Calculated properties

[rev-vdW-DF2//r2SCAN+rVV10] dicobalt hexacarbonyl tert-butylacetylene adsorbed on Si0.5Ge0.5(100), with OH on each dimer's Si and H on its Ge, on alternate sides of the row, coverage 0.41 per nm², intact (remark: not checked against measurements; one random arrangement of the alloy): ΔE_ads (negative means binding) = -0.73 eV